Relaxed structures from a DFT study of an adlayer of Cp on Si/Ti-terminated Ti5Si3(0001)

They can include metastable forms and reference structures, such as a clean host or a free molecule. Learned potentials proposed many of the starting structures, and made any amorphous part.

A slab (C20H20Si36Ti54, net moment 1.3 μB), relaxed in rev-vdW-DF2 with the first 48 atoms held:
130
Lattice="12.894 0 0 -6.447 11.1665 0 0 0 27.5" pbc="T T F"
Si 6.447 0.807 6
Si 2.525 1.458 6
Si 10.369 1.458 6
Ti 0 1.858 6
Ti 4.838 2.793 6
Ti 8.056 2.793 6
Si 0 4.529 6
Si 3.922 5.18 6
Si 8.972 5.18 6
Ti 6.447 5.58 6
Ti -1.609 6.515 6
Ti 1.609 6.515 6
Si 6.447 8.251 6
Si -2.525 8.902 6
Si 2.525 8.902 6
Ti 0 9.303 6
Ti -4.838 10.237 6
Ti 4.838 10.237 6
Ti 4.298 0 7.276
Ti 8.596 0 7.276
Ti -2.149 3.722 7.276
Ti 2.149 3.722 7.276
Ti -4.298 7.444 7.276
Ti 4.298 7.444 7.276
Ti 1.609 0.929 8.552
Ti 11.285 0.929 8.552
Ti 6.447 1.864 8.552
Si 3.922 2.264 8.552
Si 8.972 2.264 8.552
Si 0 2.915 8.552
Ti 4.838 4.651 8.552
Ti 8.056 4.651 8.552
Ti 0 5.586 8.552
Si -2.525 5.987 8.552
Si 2.525 5.987 8.552
Si 6.447 6.637 8.552
Ti -1.609 8.373 8.552
Ti 1.609 8.373 8.552
Ti 6.447 9.308 8.552
Si -3.922 9.709 8.552
Si 3.922 9.709 8.552
Si 0 10.36 8.552
Ti 4.298 0 9.829
Ti 8.596 0 9.829
Ti -2.149 3.722 9.829
Ti 2.149 3.722 9.829
Ti -4.298 7.444 9.829
Ti 4.298 7.444 9.829
Ti 0.009 1.826 11.044
Ti 4.868 2.812 11.049
Ti -1.597 6.522 11.004
Ti 1.561 6.534 11.047
Ti -0.003 9.242 11.027
Ti -4.863 10.265 11.041
Si 2.556 1.476 11.101
Si 10.361 1.484 11.111
Ti 8.011 2.808 11.092
Si -0.014 4.49 11.075
Si 3.873 5.217 11.123
Ti 6.439 5.539 11.077
Si 6.466 8.235 11.105
Si -2.568 8.915 11.09
Ti 4.873 10.258 11.061
Si 6.454 0.744 11.167
Si 9.003 5.196 11.176
Si 2.579 8.927 11.28
Ti 8.669 0.123 12.539
Ti 2.108 3.724 12.468
Ti 10.734 3.712 12.519
Ti 4.451 7.418 12.539
Ti 8.571 7.432 12.52
Ti -2.161 11.153 12.492
Ti 1.507 0.866 13.443
Ti 4.962 4.549 13.415
Ti 0.062 5.658 13.404
Si 2.667 5.946 13.45
Ti -1.491 8.392 13.401
Si 0.057 10.451 13.409
Si 3.794 2.219 13.524
Si -2.441 6.039 13.485
Si 3.868 9.66 13.531
Ti 11.324 0.921 13.621
Ti 6.389 1.917 13.567
Si -0.002 2.969 13.579
Ti 6.479 9.336 13.611
Si -3.855 9.669 13.562
Si 8.918 2.374 13.687
Si 6.511 6.539 13.728
Ti 1.536 8.303 13.916
Ti 8.316 4.805 14.39
C 0.264 0.168 15.432
C 4.852 2.964 15.417
H 5.123 4.046 15.487
H -0.182 6.07 15.531
C 0.44 6.989 15.506
C -0.125 8.316 15.544
H 1.194 0.754 15.594
H -1.211 8.538 15.58
C 11.875 0.739 15.842
H 6.893 2.053 15.839
C 6.674 9.93 15.836
C 5.801 1.952 15.876
H 2.652 3.145 15.918
H 11.674 1.797 16.017
C 3.558 2.544 15.98
C 1.792 7.085 15.981
C 0.896 9.204 16.022
H -5.35 9.293 15.997
H -2.073 4.351 16.131
H 2.465 6.247 16.144
H -3.023 6.889 16.122
C 5.344 9.616 16.135
C 4.574 10.835 16.138
H 0.793 10.274 16.175
C 9.789 4.653 16.287
C 9.288 5.984 16.264
C 2.058 8.439 16.276
H 4.982 8.628 16.41
H 3.528 10.926 16.424
C 8.697 3.782 16.531
C 7.89 5.933 16.478
C 5.099 0.986 16.603
C 7.522 4.572 16.643
H 7.222 6.787 16.552
C 3.738 1.352 16.679
H 8.767 2.705 16.657
H 2.993 8.822 16.663
H 6.534 4.205 16.895
H 5.531 0.092 17.05
H 2.958 0.781 17.181

A slab (C25H25Si36Ti54, net moment 1.2 μB), relaxed in rev-vdW-DF2 with the first 48 atoms held:
140
Lattice="12.894 0 0 -6.447 11.1665 0 0 0 27.5" pbc="T T F"
Si 6.447 0.807 6
Si 2.525 1.458 6
Si 10.369 1.458 6
Ti 0 1.858 6
Ti 4.838 2.793 6
Ti 8.056 2.793 6
Si 0 4.529 6
Si 3.922 5.18 6
Si 8.972 5.18 6
Ti 6.447 5.58 6
Ti -1.609 6.515 6
Ti 1.609 6.515 6
Si 6.447 8.251 6
Si -2.525 8.902 6
Si 2.525 8.902 6
Ti 0 9.303 6
Ti -4.838 10.237 6
Ti 4.838 10.237 6
Ti 4.298 0 7.276
Ti 8.596 0 7.276
Ti -2.149 3.722 7.276
Ti 2.149 3.722 7.276
Ti -4.298 7.444 7.276
Ti 4.298 7.444 7.276
Ti 1.609 0.929 8.552
Ti 11.285 0.929 8.552
Ti 6.447 1.864 8.552
Si 3.922 2.264 8.552
Si 8.972 2.264 8.552
Si 0 2.915 8.552
Ti 4.838 4.651 8.552
Ti 8.056 4.651 8.552
Ti 0 5.586 8.552
Si -2.525 5.987 8.552
Si 2.525 5.987 8.552
Si 6.447 6.637 8.552
Ti -1.609 8.373 8.552
Ti 1.609 8.373 8.552
Ti 6.447 9.308 8.552
Si -3.922 9.709 8.552
Si 3.922 9.709 8.552
Si 0 10.36 8.552
Ti 4.298 0 9.829
Ti 8.596 0 9.829
Ti -2.149 3.722 9.829
Ti 2.149 3.722 9.829
Ti -4.298 7.444 9.829
Ti 4.298 7.444 9.829
Ti -0.009 1.843 11.028
Ti 4.853 2.781 11.025
Ti 6.459 5.533 11.025
Ti -1.564 6.535 10.987
Ti 1.592 6.537 11.044
Ti 0.016 9.246 11.032
Si 2.544 1.467 11.139
Si 10.332 1.481 11.129
Ti 8.015 2.81 11.057
Si 0.004 4.501 11.134
Si 3.892 5.192 11.134
Si -2.534 8.903 11.06
Ti -4.862 10.243 11.094
Ti 4.894 10.268 11.072
Si 6.444 0.739 11.166
Si 9.014 5.205 11.224
Si 6.458 8.206 11.194
Si 2.585 8.924 11.175
Ti 8.629 0.009 12.523
Ti -2.127 3.708 12.475
Ti 2.131 3.729 12.473
Ti 4.347 7.411 12.513
Ti -4.254 7.507 12.486
Ti -2.204 11.061 12.497
Si -2.496 5.999 13.407
Si 3.824 2.172 13.453
Si 0.004 2.981 13.536
Si 2.602 5.951 13.535
Si 6.526 6.55 13.477
Ti -1.508 8.346 13.458
Si 0.007 10.415 13.509
Ti 1.476 0.869 13.556
Ti 11.37 0.907 13.573
Ti 6.434 1.978 13.575
Si 9.002 2.257 13.552
Ti 4.946 4.524 13.552
Ti 0.029 5.66 13.593
Ti 1.593 8.361 13.634
Si 3.926 9.677 13.57
Si -3.936 9.681 13.707
Ti 8.171 4.628 14.019
Ti 6.444 9.221 14.022
C -0.017 0.194 15.321
C 6.379 3.68 15.384
C -0.212 7.583 15.408
H 10.425 3.992 15.512
H -1.161 8.139 15.596
C 5.062 4.263 15.719
H 7.562 7.539 15.728
H 4.871 7.605 15.668
H 6.439 10.297 15.668
H 10.696 0.561 15.847
C 6.287 2.252 15.751
C 4.165 3.183 15.841
H 7.232 4.253 15.799
C -0.139 6.175 15.815
C 1.051 8.188 15.845
H 2.163 0.506 15.854
C 1.145 0.921 15.864
C 11.729 0.941 15.867
C 4.923 1.944 15.867
H -3.536 6.459 15.889
H 7.124 1.62 16.046
H -0.997 5.522 15.988
H 1.222 9.254 16.006
H 4.507 0.966 16.107
H 3.105 3.255 16.069
C 9.553 4.227 16.118
H 4.899 5.286 16.065
C 1.19 5.909 16.163
C 1.923 7.147 16.186
C 5.506 8.277 16.242
C 6.942 8.288 16.215
C 8.985 5.529 16.318
H 1.584 4.944 16.474
H 2.951 7.257 16.525
C -0.706 1.999 16.658
C 0.705 1.98 16.66
C 9.025 3.377 17.133
H 9.239 2.313 17.243
H -1.331 2.722 17.178
H 1.34 2.676 17.207
C 5.095 9.099 17.319
C 7.377 9.101 17.307
C 8.129 5.447 17.456
H -4.478 9.32 17.553
H 4.063 9.324 17.592
H 7.54 6.269 17.859
C 8.168 4.132 17.95
C 6.245 9.587 17.977
H 7.586 3.75 18.787
H 6.251 10.274 18.822

A slab (C25H25Si36Ti54, net moment 1.2 μB), relaxed in rev-vdW-DF2 with the first 48 atoms held:
140
Lattice="12.894 0 0 -6.447 11.1665 0 0 0 27.5" pbc="T T F"
Si 6.447 0.807 6
Si 2.525 1.458 6
Si 10.369 1.458 6
Ti 0 1.858 6
Ti 4.838 2.793 6
Ti 8.056 2.793 6
Si 0 4.529 6
Si 3.922 5.18 6
Si 8.972 5.18 6
Ti 6.447 5.58 6
Ti -1.609 6.515 6
Ti 1.609 6.515 6
Si 6.447 8.251 6
Si -2.525 8.902 6
Si 2.525 8.902 6
Ti 0 9.303 6
Ti -4.838 10.237 6
Ti 4.838 10.237 6
Ti 4.298 0 7.276
Ti 8.596 0 7.276
Ti -2.149 3.722 7.276
Ti 2.149 3.722 7.276
Ti -4.298 7.444 7.276
Ti 4.298 7.444 7.276
Ti 1.609 0.929 8.552
Ti 11.285 0.929 8.552
Ti 6.447 1.864 8.552
Si 3.922 2.264 8.552
Si 8.972 2.264 8.552
Si 0 2.915 8.552
Ti 4.838 4.651 8.552
Ti 8.056 4.651 8.552
Ti 0 5.586 8.552
Si -2.525 5.987 8.552
Si 2.525 5.987 8.552
Si 6.447 6.637 8.552
Ti -1.609 8.373 8.552
Ti 1.609 8.373 8.552
Ti 6.447 9.308 8.552
Si -3.922 9.709 8.552
Si 3.922 9.709 8.552
Si 0 10.36 8.552
Ti 4.298 0 9.829
Ti 8.596 0 9.829
Ti -2.149 3.722 9.829
Ti 2.149 3.722 9.829
Ti -4.298 7.444 9.829
Ti 4.298 7.444 9.829
Ti -0.003 1.851 11.023
Ti 8.024 2.797 11.005
Ti -1.593 6.535 11.04
Ti 1.568 6.538 10.986
Ti -0.009 9.255 11.047
Si 6.445 0.745 11.109
Si 2.545 1.479 11.104
Ti 4.867 2.804 11.068
Si 0.008 4.506 11.111
Ti 6.438 5.532 11.054
Si 2.549 8.911 11.118
Ti -4.893 10.269 11.073
Ti 4.869 10.259 11.081
Si 10.334 1.486 11.153
Si 3.886 5.207 11.215
Si 8.991 5.199 11.184
Si 6.441 8.206 11.207
Si -2.575 8.937 11.161
Ti 4.261 0.059 12.518
Ti 2.16 3.7 12.478
Ti -2.095 3.772 12.464
Ti -4.308 7.461 12.51
Ti 4.29 7.473 12.513
Ti 2.179 11.109 12.496
Si 9.108 2.203 13.327
Ti 6.486 1.984 13.406
Si 2.474 6.016 13.418
Ti 11.426 0.898 13.542
Si 0.011 3.019 13.525
Ti -0.039 5.738 13.469
Si 6.443 6.584 13.462
Si -0.017 10.48 13.522
Ti 1.534 0.948 13.574
Si 3.95 2.292 13.634
Si -2.579 5.985 13.552
Ti -1.587 8.379 13.614
Ti 1.535 8.382 13.606
Si -3.924 9.72 13.576
Si 3.943 9.699 13.65
Ti 8.018 4.522 13.823
Ti 4.688 4.695 13.976
Ti 6.458 9.274 14.025
C 0.006 0.259 15.328
C -0.048 7.279 15.421
H 7.167 1.89 15.532
C 7.477 2.953 15.495
H 2.509 4.269 15.504
C 6.582 4.068 15.586
H -0.033 6.188 15.641
H 5.544 7.611 15.73
H 6.428 10.362 15.671
C 11.738 1.001 15.844
C 8.793 3.42 15.83
H 5.503 3.911 15.777
H 8.255 7.87 15.754
C -1.224 8.068 15.82
C 1.117 8.087 15.812
H 2.183 0.623 15.857
H 10.72 0.584 15.851
C 1.153 1.01 15.859
H 9.688 2.812 15.903
C 7.354 5.202 15.994
H 3.711 6.66 15.956
H -2.224 7.678 16.014
C 3.414 4.431 16.088
C 8.702 4.801 16.123
H 2.103 7.694 16.058
C -0.787 9.376 16.07
C 0.657 9.385 16.07
C 6.109 8.397 16.232
H 6.954 6.173 16.251
C 7.547 8.476 16.315
H -1.418 10.222 16.341
H 9.53 5.437 16.431
C 3.945 5.717 16.445
H 1.276 10.235 16.355
C -0.714 2.097 16.592
C 0.698 2.107 16.597
H 3.654 2.438 17.116
H -1.345 2.836 17.084
H 1.326 2.853 17.08
C 3.869 3.507 17.096
C 5.583 9.168 17.318
C -5.035 9.311 17.407
H 4.523 9.318 17.523
C 4.702 5.566 17.619
H -4.03 9.586 17.728
C 4.643 4.208 18.022
C 6.653 9.722 18.025
H 5.248 6.36 18.126
H 5.154 3.781 18.883
H 6.575 10.396 18.876

A slab (C25H25Si36Ti54, net moment 1.2 μB), relaxed in rev-vdW-DF2 with the first 48 atoms held:
140
Lattice="12.894 0 0 -6.447 11.1665 0 0 0 27.5" pbc="T T F"
Si 6.447 0.807 6
Si 2.525 1.458 6
Si 10.369 1.458 6
Ti 0 1.858 6
Ti 4.838 2.793 6
Ti 8.056 2.793 6
Si 0 4.529 6
Si 3.922 5.18 6
Si 8.972 5.18 6
Ti 6.447 5.58 6
Ti -1.609 6.515 6
Ti 1.609 6.515 6
Si 6.447 8.251 6
Si -2.525 8.902 6
Si 2.525 8.902 6
Ti 0 9.303 6
Ti -4.838 10.237 6
Ti 4.838 10.237 6
Ti 4.298 0 7.276
Ti 8.596 0 7.276
Ti -2.149 3.722 7.276
Ti 2.149 3.722 7.276
Ti -4.298 7.444 7.276
Ti 4.298 7.444 7.276
Ti 1.609 0.929 8.552
Ti 11.285 0.929 8.552
Ti 6.447 1.864 8.552
Si 3.922 2.264 8.552
Si 8.972 2.264 8.552
Si 0 2.915 8.552
Ti 4.838 4.651 8.552
Ti 8.056 4.651 8.552
Ti 0 5.586 8.552
Si -2.525 5.987 8.552
Si 2.525 5.987 8.552
Si 6.447 6.637 8.552
Ti -1.609 8.373 8.552
Ti 1.609 8.373 8.552
Ti 6.447 9.308 8.552
Si -3.922 9.709 8.552
Si 3.922 9.709 8.552
Si 0 10.36 8.552
Ti 4.298 0 9.829
Ti 8.596 0 9.829
Ti -2.149 3.722 9.829
Ti 2.149 3.722 9.829
Ti -4.298 7.444 9.829
Ti 4.298 7.444 9.829
Ti 0 1.84 11.023
Ti 4.856 2.799 11.009
Ti 6.451 5.527 11.027
Ti -1.562 6.529 10.996
Ti 1.586 6.536 11.039
Ti 0.019 9.255 11.038
Si 10.338 1.484 11.125
Ti 8.018 2.81 11.072
Si 0.004 4.495 11.115
Si 3.895 5.196 11.13
Si -2.536 8.908 11.104
Ti -4.865 10.258 11.09
Ti 4.891 10.27 11.066
Si 6.442 0.749 11.165
Si 2.559 1.483 11.151
Si 9.009 5.208 11.218
Si 6.457 8.208 11.201
Si 2.583 8.927 11.162
Ti 8.637 0.019 12.517
Ti -2.136 3.72 12.477
Ti 2.144 3.749 12.476
Ti 4.333 7.427 12.512
Ti -4.264 7.498 12.497
Ti -2.198 11.104 12.504
Si -2.487 6.011 13.434
Si 3.853 2.216 13.458
Si 0.005 3.008 13.52
Ti 0.04 5.714 13.473
Si 6.506 6.558 13.471
Si 0.008 10.448 13.495
Ti 1.502 0.916 13.57
Ti 11.376 0.926 13.576
Ti 6.423 1.972 13.569
Si 9 2.266 13.574
Ti 4.911 4.556 13.567
Si 2.583 5.972 13.553
Ti -1.55 8.375 13.606
Ti 1.593 8.362 13.616
Si 3.931 9.694 13.566
Si -3.951 9.7 13.68
Ti 8.165 4.644 13.996
Ti 6.432 9.229 14.011
C -0.001 0.192 15.347
C 6.323 3.638 15.355
C 0.042 7.238 15.432
H 10.383 4.189 15.566
H 0.039 6.145 15.644
H 7.249 4.166 15.682
H 7.24 7.439 15.733
H 4.561 7.712 15.734
H 6.505 10.293 15.683
H 2.182 0.592 15.842
C 1.147 0.967 15.845
C 5.109 4.308 15.834
C -1.129 8.031 15.821
C 1.208 8.034 15.833
H 10.714 0.506 15.885
C 11.732 0.92 15.872
H 7.034 1.556 15.902
C 6.195 2.263 15.851
H 5.008 5.399 15.903
H 9.078 6.543 15.88
H -2.123 7.632 16.029
H 2.212 7.647 16.016
C 9.464 4.337 16.13
C -0.684 9.329 16.1
C 0.758 9.332 16.106
C 6.697 8.263 16.192
C 8.799 5.594 16.334
C 5.262 8.326 16.294
H -1.313 10.174 16.375
H 1.384 10.179 16.385
C 4.955 2.12 16.488
C 4.292 3.369 16.475
C -0.729 2.052 16.571
C 0.684 2.077 16.554
H 4.561 1.2 16.92
H 3.309 3.577 16.893
H -1.368 2.796 17.04
H 1.303 2.852 17.001
C 8.982 3.445 17.135
H 9.267 2.397 17.241
C 7.228 9.037 17.281
C 4.951 9.159 17.386
C 7.936 5.445 17.455
H -4.605 9.19 17.482
H 3.947 9.422 17.72
C 8.063 4.13 17.942
H 7.28 6.217 17.852
C 6.16 9.582 17.995
H 7.496 3.703 18.767
H 6.239 10.258 18.845

A slab (C25H25Si36Ti54, net moment 1.2 μB), relaxed in rev-vdW-DF2 with the first 48 atoms held:
140
Lattice="12.894 0 0 -6.447 11.1665 0 0 0 27.5" pbc="T T F"
Si 6.447 0.807 6
Si 2.525 1.458 6
Si 10.369 1.458 6
Ti 0 1.858 6
Ti 4.838 2.793 6
Ti 8.056 2.793 6
Si 0 4.529 6
Si 3.922 5.18 6
Si 8.972 5.18 6
Ti 6.447 5.58 6
Ti -1.609 6.515 6
Ti 1.609 6.515 6
Si 6.447 8.251 6
Si -2.525 8.902 6
Si 2.525 8.902 6
Ti 0 9.303 6
Ti -4.838 10.237 6
Ti 4.838 10.237 6
Ti 4.298 0 7.276
Ti 8.596 0 7.276
Ti -2.149 3.722 7.276
Ti 2.149 3.722 7.276
Ti -4.298 7.444 7.276
Ti 4.298 7.444 7.276
Ti 1.609 0.929 8.552
Ti 11.285 0.929 8.552
Ti 6.447 1.864 8.552
Si 3.922 2.264 8.552
Si 8.972 2.264 8.552
Si 0 2.915 8.552
Ti 4.838 4.651 8.552
Ti 8.056 4.651 8.552
Ti 0 5.586 8.552
Si -2.525 5.987 8.552
Si 2.525 5.987 8.552
Si 6.447 6.637 8.552
Ti -1.609 8.373 8.552
Ti 1.609 8.373 8.552
Ti 6.447 9.308 8.552
Si -3.922 9.709 8.552
Si 3.922 9.709 8.552
Si 0 10.36 8.552
Ti 4.298 0 9.829
Ti 8.596 0 9.829
Ti -2.149 3.722 9.829
Ti 2.149 3.722 9.829
Ti -4.298 7.444 9.829
Ti 4.298 7.444 9.829
Ti -0.006 1.831 11.018
Ti 4.861 2.787 11.003
Ti 6.457 5.53 11.034
Ti -1.554 6.521 11.023
Ti 0.028 9.237 11.025
Si 10.328 1.49 11.135
Ti 8.004 2.809 11.068
Si 0.008 4.486 11.101
Si 3.914 5.182 11.099
Ti 1.605 6.525 11.05
Si -2.531 8.897 11.124
Si 2.586 8.924 11.093
Ti -4.858 10.25 11.113
Ti 4.888 10.274 11.067
Si 6.435 0.73 11.175
Si 2.553 1.487 11.165
Si 9.008 5.214 11.235
Si 6.446 8.206 11.218
Ti -2.13 3.739 12.487
Ti 2.158 3.79 12.487
Ti 4.288 7.405 12.514
Ti -4.283 7.523 12.511
Ti -2.247 11.086 12.507
Ti 2.186 11.156 12.51
Si 3.842 2.208 13.446
Si -2.536 6.031 13.431
Ti 1.563 8.388 13.442
Si -0.023 10.464 13.401
Si 9.001 2.252 13.548
Si 0.013 2.996 13.508
Ti 0.019 5.663 13.453
Si 6.481 6.566 13.479
Ti 1.498 0.911 13.581
Ti 11.374 0.915 13.574
Ti 6.419 1.972 13.55
Ti 4.895 4.547 13.552
Si 2.529 6.016 13.648
Si 3.92 9.683 13.579
Si -3.969 9.693 13.733
Ti 8.116 4.618 13.989
Ti -1.433 8.34 13.956
Ti 6.407 9.223 14.045
C 6.255 3.597 15.314
C -0.015 0.198 15.369
H 7.168 4.144 15.649
H 10.219 4.184 15.577
H 0.429 6.23 15.59
C -0.227 7.122 15.562
C 0.276 8.473 15.568
H 1.349 8.752 15.595
H 4.461 7.715 15.675
H 6.501 10.302 15.716
C 6.154 2.226 15.833
C 5.04 4.252 15.819
H 7.13 7.444 15.823
H 10.693 0.508 15.88
H 2.162 0.628 15.869
C 11.708 0.927 15.868
C 1.123 0.99 15.859
H 7.001 1.524 15.854
H 4.915 5.343 15.863
H 8.788 6.486 15.856
C -1.575 7.168 16.041
C -0.784 9.326 16.028
C 9.306 4.308 16.16
H -0.713 10.399 16.177
C 8.572 5.535 16.34
H -2.179 6.297 16.265
C 5.131 8.347 16.252
C 6.567 8.264 16.261
C -1.912 8.515 16.304
C -0.767 2.08 16.54
C 0.646 2.115 16.536
C 4.949 2.08 16.53
C 4.271 3.32 16.522
H -2.878 8.867 16.66
H 4.585 1.164 16.996
H -1.416 2.831 16.984
H 1.256 2.909 16.963
H 3.306 3.524 16.982
C 8.873 3.413 17.179
H 9.214 2.385 17.305
C 4.75 9.196 17.312
C 7.024 9.038 17.381
C 7.725 5.364 17.467
H 3.726 9.473 17.566
H -4.831 9.18 17.673
H 7.029 6.108 17.849
C 7.92 4.067 17.976
C 5.912 9.607 18.008
H 7.384 3.628 18.815
H 5.938 10.288 18.856

A slab (C30H30Si36Ti54, net moment 1.2 μB), relaxed in rev-vdW-DF2 with the first 48 atoms held:
150
Lattice="12.894 0 0 -6.447 11.1665 0 0 0 27.5" pbc="T T F"
Si 6.447 0.807 6
Si 2.525 1.458 6
Si 10.369 1.458 6
Ti 0 1.858 6
Ti 4.838 2.793 6
Ti 8.056 2.793 6
Si 0 4.529 6
Si 3.922 5.18 6
Si 8.972 5.18 6
Ti 6.447 5.58 6
Ti -1.609 6.515 6
Ti 1.609 6.515 6
Si 6.447 8.251 6
Si -2.525 8.902 6
Si 2.525 8.902 6
Ti 0 9.303 6
Ti -4.838 10.237 6
Ti 4.838 10.237 6
Ti 4.298 0 7.276
Ti 8.596 0 7.276
Ti -2.149 3.722 7.276
Ti 2.149 3.722 7.276
Ti -4.298 7.444 7.276
Ti 4.298 7.444 7.276
Ti 1.609 0.929 8.552
Ti 11.285 0.929 8.552
Ti 6.447 1.864 8.552
Si 3.922 2.264 8.552
Si 8.972 2.264 8.552
Si 0 2.915 8.552
Ti 4.838 4.651 8.552
Ti 8.056 4.651 8.552
Ti 0 5.586 8.552
Si -2.525 5.987 8.552
Si 2.525 5.987 8.552
Si 6.447 6.637 8.552
Ti -1.609 8.373 8.552
Ti 1.609 8.373 8.552
Ti 6.447 9.308 8.552
Si -3.922 9.709 8.552
Si 3.922 9.709 8.552
Si 0 10.36 8.552
Ti 4.298 0 9.829
Ti 8.596 0 9.829
Ti -2.149 3.722 9.829
Ti 2.149 3.722 9.829
Ti -4.298 7.444 9.829
Ti 4.298 7.444 9.829
Ti 0 1.829 10.998
Ti 4.851 2.79 11.012
Ti 6.447 5.503 11.023
Ti -1.564 6.534 11.044
Ti 0.014 9.267 11.007
Si 2.549 1.473 11.149
Si 10.347 1.474 11.123
Ti 8.016 2.794 11.066
Si 3.891 5.187 11.117
Ti 1.583 6.545 11.065
Si -2.544 8.909 11.107
Si 2.583 8.929 11.145
Ti -4.871 10.244 11.078
Ti 4.898 10.254 11.057
Si 6.438 0.745 11.165
Si 0 4.494 11.204
Si 9.005 5.185 11.176
Si 6.463 8.183 11.227
Ti 8.64 0.017 12.497
Ti 2.16 3.738 12.477
Ti 10.729 3.71 12.486
Ti -4.23 7.417 12.508
Ti 4.309 7.388 12.506
Ti -2.203 11.115 12.488
Si 0 2.902 13.43
Si 0.005 10.454 13.45
Si 3.848 2.206 13.482
Si -2.417 5.993 13.53
Si 6.503 6.535 13.457
Si 3.913 9.66 13.527
Ti 1.508 0.861 13.575
Ti 11.362 0.866 13.573
Ti 6.415 1.964 13.562
Si 8.986 2.247 13.582
Ti 4.891 4.549 13.567
Si 2.546 5.984 13.573
Ti -1.506 8.389 13.566
Ti 1.539 8.375 13.557
Si -3.94 9.659 13.619
Ti 8.149 4.618 14.021
Ti 0.068 5.556 13.987
Ti 6.429 9.192 13.956
C -0.007 0.102 15.245
C 6.27 3.62 15.323
C 0.024 7.686 15.321
H 10.242 4.035 15.571
H 1.883 4.115 15.588
H 6.53 10.205 15.629
H -0.773 3.875 15.743
H 7.178 4.174 15.67
H -0.034 6.619 15.653
H 7.244 7.405 15.714
H 4.55 7.606 15.662
H 10.687 0.357 15.793
H 2.182 0.508 15.78
H 7.011 1.52 15.803
C 6.18 2.243 15.835
H 2.21 8.047 15.824
C -1.127 8.438 15.838
C 1.18 8.431 15.834
C 11.714 0.747 15.884
C 1.13 0.836 15.864
C 5.06 4.267 15.86
H 4.934 5.358 15.907
H 9.092 6.443 15.946
H -2.152 8.038 15.869
C 9.342 4.216 16.15
C -0.199 4.667 16.221
C 1.234 4.771 16.162
C 5.228 8.234 16.238
C 6.666 8.216 16.155
C 8.743 5.503 16.372
C -0.677 9.557 16.538
C 0.739 9.562 16.527
C 5.002 2.094 16.568
C 4.323 3.334 16.594
C -0.764 1.693 16.807
C 0.659 1.74 16.8
H 4.649 1.176 17.032
H -1.316 10.303 17.004
H 1.381 10.322 16.973
H 3.383 3.531 17.103
H 9.079 2.278 17.242
C 8.84 3.339 17.153
C 1.637 5.602 17.235
C 4.875 9.045 17.331
C 7.155 8.996 17.264
H 11.483 2.305 17.433
H 1.264 2.397 17.422
C -0.638 5.408 17.362
C 7.886 5.382 17.5
H 2.661 5.899 17.464
H -4.686 9.176 17.485
H -1.676 5.533 17.667
H 3.857 9.269 17.654
H 7.269 6.18 17.911
C 7.96 4.059 17.976
C 0.489 5.977 17.969
C 6.061 9.5 17.963
H 7.384 3.651 18.805
H 0.478 6.642 18.831
H 6.104 10.167 18.823
